Computed values

formula, space group, functional, remark, ΔHf [eV atom⁻¹]
InGaAs2, "Cm, No. 8", MS2, doubtful: it includes the strain energy of another functional's geometry, -0.3